Calculated properties

formula	space group	case	method	remark	⁷⁵As isotropic hfcc [MHz]	b(⁷⁵As) (anisotropic hf term, A∥ = a + 2b) [MHz]
zinc-blende GaAs	F-43m	Ga on As's site, charge +1, spin 3/2, about Td symmetry, nucleus: As with 4 Ga at 2.45 to 2.46 Å, 6.94 Å from the atom with the most spin, mean of 12 alike	r2SCAN on HSE06 geometries	the ground state is unsure; the isotropic part lacks core polarization; in a test radical the isotropic part was over 25% off the all-electron value	-0.12	0.65